Simulation summary

Task: estimate the r2SCAN+rVV10 result for Na2PtSe2 in Cmc21.
Answer: static dielectric constant ε0 11